First-principles data

Q: What does r2SCAN meta-GGA give for monoclinic PtCo<sub>2</sub>NiB<sub>4</sub> (platinum cobalt nickel boride) in Pm (remark: doubtful: it includes the strain energy of another functional's geometry)?
A: The E<sub>form</sub> is -0.15 eV per atom.

Q: What does PET-OMat-S (machine-learned potential) give for Ge3Si in P-3m1?
A: The E<sub>form</sub> is 0.02 eV per atom.

Q: What does DFT (PBEsol) give for B20-type MnGe?
A: The E<sub>form</sub> is -0.19 eV per atom.

Task: estimate the MACE-MPA-0 (machine-learned potential) result for tetragonal As<sub>2</sub>Te in P4/nmm (remark: doubtful: it includes the strain energy of another functional's geometry).
Answer: E<sub>form</sub> 0.06 eV per atom

Q: What does PET-OMat-S (machine-learned potential) give for orthorhombic Hf<sub>2</sub>ZrRuN<sub>4</sub> (hafnium zirconium ruthenium nitride) in Pmmm?
A: The E<sub>form</sub> is -1.24 eV per atom.

Q: What does PET-OMat-S (machine-learned potential) give for cubic intermetallic IrCu<sub>3</sub> in Fm-3m?
A: The E<sub>form</sub> is 0.18 eV per atom.

Task: estimate the DFT-LDA result for Ba2LiAlO4 in P4/mmm (remark: doubtful: it includes the strain energy of another functional's geometry).
Answer: E<sub>form</sub> -3.04 eV per atom

Q: What does PET-OMAD-S (machine-learned potential) give for tetragonal intermetallic Na<sub>4</sub>MgAg in I422?
A: The E<sub>form</sub> is 0.05 eV per atom.

Task: estimate the DFT (PBEsol) result for monoclinic Ga<sub>4</sub>AlBP<sub>6</sub> in Cm.
Answer: E<sub>form</sub> -0.32 eV per atom

Task: estimate the DFT (PBEsol) result for GaAl2N3 in Cm (Cm order with 50% unlike pairs).
Answer: E<sub>form</sub> -1.22 eV per atom

Q: What does DFT (PBEsol) give for monoclinic AuScO<sub>3</sub> (gold scandium oxide) in C2/c?
A: The E<sub>form</sub> is -1.82 eV per atom.

Q: What does PBE+D3 give for tetragonal Ga<sub>4</sub>AlPAs<sub>4</sub> in I-4m2?
A: The E<sub>form</sub> is -0.41 eV per atom.

Q: What does PBE+U give for olivine LiFeAsO4 in Pnma?
A: The E<sub>form</sub> is -1.93 eV per atom.

Task: estimate the r²SCAN+D3(BJ) result for WNbS2Te2 in P-6m2.
Answer: E<sub>form</sub> -0.68 eV per atom

Task: estimate the revTPSS result for trigonal intermetallic Fe<sub>2</sub>Ni<sub>3</sub> in P-3m1 (remark: doubtful: it includes the strain energy of another functional's geometry).
Answer: E<sub>form</sub> 0.04 eV per atom

Task: estimate the r²SCAN+rVV10 result for Pb3 S1 Se1 Te1 in P3m1, no. 156.
Answer: E<sub>form</sub> -0.62 eV per atom

Task: estimate the DFT (PBEsol) result for Cu1 Mg1 O2 in P4/mmm, no. 123.
Answer: E<sub>form</sub> -1.38 eV per atom

Task: estimate the DFT-LDA result for orthorhombic AlGaS<sub>2</sub>Te in Imm2 (remark: doubtful: it includes the strain energy of another functional's geometry).
Answer: E<sub>form</sub> -0.80 eV per atom

Q: What does DFT (PBE) give for rhombohedral ScBiFe<sub>2</sub>O<sub>6</sub> (scandium bismuth iron oxide) in R3?
A: The E<sub>form</sub> is -1.78 eV per atom.

Task: estimate the SevenNet-l3i5 (machine-learned potential) result for CuPt-ordered In2PAs in R3m.
Answer: E<sub>form</sub> -0.23 eV per atom

Task: estimate the PBE+U result for cubic Ba<sub>2</sub>GdBiO<sub>6</sub> (barium gadolinium bismuth oxide) in Fm-3m.
Answer: E<sub>form</sub> -2.80 eV per atom

Q: What does TPSS give for orthorhombic NbSi (niobium silicide) in Cmmm?
A: The E<sub>form</sub> is -0.37 eV per atom.

Q: What does SevenNet-0 (machine-learned potential) give for hexagonal intermetallic NiFe in P-6m2?
A: The E<sub>form</sub> is -0.01 eV per atom.

Task: estimate the DFT (PBEsol) result for PtCu2Al3 in Fmm2.
Answer: E<sub>form</sub> -0.33 eV per atom